DFT results

Within DFT (r2SCAN), SnAuBaGe2 in No. 107 is found to have a plasma frequency ω_p of 4.84 eV, a v_F,rms of 9.64 ×10⁵ m/s, a ρ_0 × λ of 21.5 ×10⁻¹⁶ Ω m², a minimum plasma frequency of 2.71 eV, a maximum plasma frequency of 5.61 eV and a resistivity scaling figure of merit ρλ for the best axis of 16.5 ×10⁻¹⁶ Ω m². RbTlZn2Cl6 in C2/c was studied in r2SCAN+rVV10, where its atomic volume equals 25.9 Å³/atom.